Computed values

crystal	symmetry	case	functional	remark	surface energy [J/m²]
CaBa2F6(11-20) surface	P-3m1	8.5 Å thin film	DFT-PBEsol	-	0.4
K2Sb2HfS6(10-10) surface	P-3	11.7 Å thin film	DFT-PBEsol	-	0.4
zincblende gallium nitride(110) surface	-	11.3 Å thin film	WC	doubtful: it includes the strain energy of another functional's geometry	1.9
silver indium sulfide(11-20) surface	P3m1	8.2 Å thin film	PET-OMat-S (machine-learned potential)	-	0.2